DFT results

DFT (r2SCAN) predicts that Rb2CrTe3O12 (R-3m) has a nearest neighbours (Te–O) of 1.88 Å, a nearest neighbours (Cr–O) of 1.90 Å and a nearest neighbours (Rb–O) of 3.04 Å. DFT (r2SCAN) gives Zr2Ru3Sb2 (R3m) a nearest neighbours (Ru–Sb) of 2.71 Å and a nearest neighbours (Zr–Ru) of 2.71 Å. r²SCAN+U gives Cs2KNpF6 (R-3m) a nearest neighbours (Np–F) of 2.30 Å, a nearest neighbours (K–F) of 2.55 Å and a nearest neighbours (Cs–F) of 3.21 Å. r²SCAN+U+rVV10 predicts that NaBiCoCl6 (P-31c) has a nearest neighbours (Co–Cl) of 2.46 Å, a nearest neighbours (Bi–Cl) of 2.71 Å and a nearest neighbours (Na–Cl) of 2.80 Å.